## ScTiN2 (space group R-3m)
r2SCAN+rVV10 results
volume: 10.2 Å³ per atom

## Ti₃GeN (space group No. 63)
r2SCAN+rVV10 results
mean surface energy of the equilibrium shape: 2.27 J/m²
share of the equilibrium shape on its main form of face: 51 %
flatness of the equilibrium shape: 1.02
elongation of the equilibrium shape: 1.18
sphericity of the equilibrium shape: 0.91
formation energy of a 5 nm particle: -1.059 eV per atom

## InCo₂Zr₂ (space group No. 127)
r2SCAN results
energy of formation: -0.35 eV per atom

## WNbKO₆ (space group No. 46)
HSE06 results
calculated least direct gap: 4.68 eV